Simulation summary

the reactant complex of the gas-phase ligand exchange Pt(acac)2 + Zn(C2H5)2 → Pt(C2H5)(acac) + Zn(C2H5)(acac), singlet; acac: acetylacetonate by r²SCAN-D4//ωB97X-D3(BJ) (remark: not checked against measurements) -> ΔH_298 with respect to the isolated reactants -54.2 kJ mol⁻¹
near-interfacial As DB site (backed by one In and two Ga) with fluorine added to it in the Al2O3/In0.5Ga0.5As(110) heterostructure, 1.0 Å into In0.5Ga0.5As from interface 2, bottom In0.5Ga0.5As (110) face / Al2O3 by DFT-r2SCAN (remark: one site in one model; the site was built around H, so may be tight; a lower structure may be missing; the passivant doesn't stay bonded at the defect; the defect moves or rebonds away from this site; its depth differs with its charge; not checked against measurements) -> F binding energy at fixed charge state q = -1 (free-atom reference, positive = bound) 3.35 eV, binding energy relative to an isolated F atom (positive if bound) with the Fermi level at the valence band maximum of In0.5Ga0.5As 3.35 eV
CH2CH dissociation into CH2 and CH on the Si-terminated (011) surface of IrSi (lattice axes b < a < c) by rev-vdW-DF2 -> transition-state C–C bond length for the bond being broken 1.99 Å, magnitude of the imaginary frequency at the transition state in the rigid-slab approximation 451 cm⁻¹, Bader charge on the adsorbate in the transition state (net) -1.42 e, ΔE_ZPE‡ for the forward reaction -0.07 eV
gaseous GeI2, name: diiodogermylene by ωB97X-D3(BJ) -> stockholder (Hirshfeld) charge on Ge 0.26 e, net charge on each I atom from Hirshfeld population analysis -0.13 e
non-crystalline Al2O3 carrying 7.2 fluorine atoms per nm² of surface, surface O atom (bonded to Al, and to Si of the adsorbate; level with the adsorbate-free surface's top heavy atom) beside intact adsorbed SiF4, adsorbate coverage of 0.90 per nm² by r²SCAN+rVV10 (remark: one small patch, and a learned potential made the glass; the surface is metastable, as it has a lower form; at best metastable, as a reacted form is lower; a bond of the surface opens) -> bonded O–Al distance 1.74 Å, oxygen–silicon bond distance to the adsorbate 1.58 Å
wz-GaN with a cation-site Sc concentration of 16.7%, (0001) film with εxx = εyy = +2% in the film plane, one Ga40Sc8N48 SQS supercell, all dipoles reversed together via the layered hexagonal structure by DFT-PBEsol (remark: the same calculation in r2SCAN+rVV10 missed its lab check; real films switch at far lower fields) -> intrinsic switching field from the maximum slope of the energy path, forward 26.4 MV/cm, intrinsic coercive field from max. dE/dP along the path, backward switching 26.5 MV/cm
gas-phase reaction Rh(hfac)(chd) → Rh(hfac) + chd, chd: 1,3-cyclohexadiene, hfac: hexafluoroacetylacetonato by a collision-limit estimate on ωB97M-V//PBE0-D3(BJ) (remark: not checked against measurements; unsure, as CCSD(T) disagrees; a ground state's spin is unsure) -> upper bound on log10(k∞/s⁻¹) at 200 °C -11.3, upper bound on log10(k∞/s⁻¹) at 300 °C -5.6, upper bound on log10(k∞/s⁻¹) at 400 °C -1.6
uncovered monoclinic ZrO2(-111), reaction MoO2Cl2 → MoO2Cl* + Cl* (dissociative adsorption), surface supercell of 1.33 nm² by RPBE//r²SCAN+rVV10 (remark: not checked against measurements) -> E_ads of the unreacted molecule (negative = bound) -0.73 eV, energy of the product relative to the separated reactants -0.87 eV, E_rxn at the most stable site found (product vs. separated reactants) -0.89 eV